Computed values

## (01-12) surface of α-AlF3 at its pentacoordinate site, reaction Al* + 3 F* + CH4(g) → Al vacancy + AlF2(CH3)(g) + HF(g) at a top Al atom (originally bonded to 5 F), 1.92 nm² cell
HSE06-D3(BJ)//r2SCAN+rVV10 results
remark: r2SCAN+rVV10 missed its lab check on which materials etch
overall reaction energy, normalized per atom removed: 6.86 eV

## (100) HfF4, reaction Hf* + 4 F* + 4 CH4(g) → Hf vacancy + Hf(CH3)4(g) + 4 HF(g) at a top Hf atom (originally bonded to 6 F), 1.52 nm² cell
r2SCAN+rVV10 results
remark: this method missed its lab check on which materials etch
overall reaction energy, normalized per atom removed: 13.50 eV

## F-terminated m-HfO2(-111) (18.3 F nm⁻²), reaction Hf* + 4 F* + CO(g) → Hf vacancy + HfF4(CO)(g) at a top Hf atom (originally bonded to already come out onto the surface, 6.3 Å from its site, and has 6 F), in a rebuilt form of the surface, 1.31 nm² cell
HSE06-D3(BJ)//r2SCAN+rVV10 results
remark: not checked against measurements; the surface has many rebuilt forms, and lower ones may exist; the surface is metastable, as it has a lower form
overall reaction energy, normalized per atom removed: 2.33 eV

## amorphous GaF3, reaction Ga* + 3 F* + CH4(g) → Ga vacancy + GaF2(CH3)(g) + HF(g) at a top Ga atom (originally bonded to 5 F), 1.39 nm² cell
RPBE//r2SCAN+rVV10 results
remark: r2SCAN+rVV10 missed its lab check on which materials etch; one site of one small amorphous model
overall reaction energy, normalized per atom removed: 2.18 eV

## HfF4(100) + 1 HfF4 unit, reaction Hf* + 4 F* + TMEDA(g) → HfF4(TMEDA)(g) (TMEDA = tetramethylethylenediamine) at the added Hf atom (originally bonded to 6 F), 1.52 nm² cell
rev-vdW-DF2//r2SCAN+rVV10 results
remark: not checked against measurements
overall reaction energy, normalized per atom removed: -0.46 eV

## LaF3 bulk in P-3c1, etch reaction LaF3(s) + HCl(g) → LaF2Cl(g) + HF(g)
ωB97M-V//r2SCAN+rVV10 results
remark: only r2SCAN+rVV10 has a lab check's verdict
overall reaction energy, normalized per atom removed: 4.72 eV

## bulk InF3 in R-3c, etch reaction InF3(s) + 2 pyridine(g) → InF3(py)2(g) (py = pyridine)
rev-vdW-DF2//r2SCAN+rVV10 results
remark: only r2SCAN+rVV10 has a lab check's verdict
overall reaction energy, normalized per atom removed: 0.38 eV

## fluorinated monoclinic ZrO2(-111), with 18.0 F per nm², reaction Zr* + 4 F* + 2 C2H6(g) → Zr vacancy + ZrF2(C2H5)2(g) + 2 HF(g) at a top Zr atom (originally bonded to already come out onto the surface, 6.4 Å from its site, and has 6 F), in a rebuilt form of the surface, 1.33 nm² cell
ωB97M-V//r2SCAN+rVV10 results
remark: r2SCAN+rVV10 missed its lab check on which materials etch; the surface has many rebuilt forms, and lower ones may exist; the surface is metastable, as it has a lower form
overall reaction energy, normalized per atom removed: 7.46 eV

## fluorinated bixbyite In2O3(111) with 3.4 F/nm², reaction In* + 3 F* + HI(g) → In vacancy + InF2I(g) + HF(g) at a top In atom (originally bonded to 3 O and 3 F), 1.78 nm² cell
RPBE//r2SCAN+rVV10 results
remark: r2SCAN+rVV10 missed its lab check on which materials etch
overall reaction energy, normalized per atom removed: 2.89 eV

## fluorinated monoclinic ZrO2(-111), with 18.0 F per nm², reaction Zr* + 4 F* + HNMe2(g) → Zr vacancy + ZrF3(NMe2)(g) + HF(g) at a top Zr atom (originally bonded to already come out onto the surface, 6.4 Å from its site, and has 6 F), in a rebuilt form of the surface, 1.33 nm² cell
RPBE//r2SCAN+rVV10 results
remark: r2SCAN+rVV10 missed its lab check on which materials etch; the surface has many rebuilt forms, and lower ones may exist; the surface is metastable, as it has a lower form
overall reaction energy, normalized per atom removed: 2.10 eV

## a-AlOF, reaction Al* + 3 F* + 2 CH3OH(g) → Al vacancy + AlF(OCH3)2(g) + 2 HF(g) at a top Al atom (originally bonded to 4 F and 2 O), in a rebuilt form of the surface, 1.39 nm² cell
ωB97M-V//r2SCAN+rVV10 results
remark: r2SCAN+rVV10 missed its lab check on which materials etch; one site of one small amorphous model
overall reaction energy, normalized per atom removed: 6.36 eV

## ZnF2(110), reaction Zn* + 2 F* + Hacac(g) → Zn vacancy + ZnF(acac)(g) + HF(g) at a top Zn atom (originally bonded to 5 F), 1.65 nm² cell
ωB97M-V//r2SCAN+rVV10 results
remark: r2SCAN+rVV10 missed its lab check on which materials etch
overall reaction energy, normalized per atom removed: 3.27 eV

## ScF3(100) (6-fold coordinated site), reaction Sc* + 3 F* + CH4(g) → Sc vacancy + ScF2(CH3)(g) + HF(g) at a top Sc atom (originally bonded to 6 F), 1.62 nm² cell
ωB97M-V//r2SCAN+rVV10 results
remark: r2SCAN+rVV10 missed its lab check on which materials etch; includes a rearrangement of the surface; the vacancy's form may be peculiar to r2SCAN+rVV10
overall reaction energy, normalized per atom removed: 7.16 eV

## clean α-Al2O3(0001), reaction Al* + 3 HCl(g) + TMEDA(g) → Al vacancy holding 3 H + AlCl3(TMEDA)(g) (TMEDA = tetramethylethylenediamine) at a top Al atom (originally bonded to 3 O), 1.37 nm² cell
ωB97M-V//r2SCAN+rVV10 results
remark: not checked against measurements
overall reaction energy, normalized per atom removed: -3.19 eV

## Ru(0001) with an adatom, reaction Ru* + 3 CO(g) → Ru(CO)3(g) at the added Ru atom (originally bonded to 3 Ru), 1.57 nm² cell
r2SCAN+rVV10 results
remark: not checked against measurements
overall reaction energy, normalized per atom removed: -1.77 eV

## NiCl2(10-14), reaction Ni* + 2 Cl* + 2 Hhfac(g) → Ni vacancy + Ni(hfac)2(g) + 2 HCl(g) at a top Ni atom (originally bonded to 5 Cl), 1.44 nm² cell
ωB97M-V//r2SCAN+rVV10 results
remark: r2SCAN+rVV10 missed its lab check on which materials etch; a structure isn't fully relaxed; another spin state is close in energy
overall reaction energy, normalized per atom removed: 2.83 eV

## LaCl3 bulk in P63/m, etch reaction LaCl3(s) + THF(g) → LaCl3(THF)(g)
RPBE//r2SCAN+rVV10 results
remark: only r2SCAN+rVV10 has a lab check's verdict
overall reaction energy, normalized per atom removed: 0.63 eV

## (110) MgF2, reaction Mg* + 2 F* + SiCl4(g) → Mg vacancy + MgFCl(g) + SiFCl3(g) at a top Mg atom (originally bonded to 5 F), 1.58 nm² cell
ωB97M-V//r2SCAN+rVV10 results
remark: r2SCAN+rVV10 missed its lab check on which materials etch
overall reaction energy, normalized per atom removed: 5.22 eV

## ZrF4 (β polymorph), (-111) surface, reaction Zr* + 4 F* + Zn(C2H5)2(g) → Zr vacancy + ZrF3(C2H5)(g) + ZnF(C2H5)(g) at a top Zr atom (originally bonded to 6 F), 1.80 nm² cell
RPBE//r2SCAN+rVV10 results
remark: r2SCAN+rVV10 missed its lab check on which materials etch
overall reaction energy, normalized per atom removed: 1.66 eV

## CuCl2 bulk in C2/m, etch reaction CuCl2(s) + H2(g) → CuHCl(g) + HCl(g)
rev-vdW-DF2//r2SCAN+rVV10 results
remark: only r2SCAN+rVV10 has a lab check's verdict
overall reaction energy, normalized per atom removed: 2.78 eV

## bulk Co in P63/mmc, etch reaction Co(s) + 2 PF3(g) → Co(PF3)2(g)
RPBE//r2SCAN+rVV10 results
remark: only r2SCAN+rVV10 has a lab check's verdict
overall reaction energy, normalized per atom removed: 1.79 eV

## Mo(110) with an adatom, reaction Mo* + 2 Hacac(g) → Mo(acac)2(g) + H2(g) at the added Mo atom (originally bonded to 4 Mo), 1.75 nm² cell
RPBE//r2SCAN+rVV10 results
remark: not checked against measurements
overall reaction energy, normalized per atom removed: 0.84 eV

## (10-14) MgCl2, reaction Mg* + 2 Cl* + en(g) → Mg vacancy + MgCl2(en)(g) (en = ethylenediamine) at a top Mg atom (originally bonded to 5 Cl), 1.56 nm² cell
ωB97M-V//r2SCAN+rVV10 results
remark: not checked against measurements
overall reaction energy, normalized per atom removed: 1.13 eV

## Ga2O3 bulk in C2/m, etch reaction 1/2 Ga2O3(s) + 3 HCl(g) + 2 pyridine(g) → GaCl3(py)2(g) + 1.5 H2O(g) (py = pyridine)
ωB97M-V//r2SCAN+rVV10 results
remark: only r2SCAN+rVV10 has a lab check's verdict
overall reaction energy, normalized per atom removed: -2.06 eV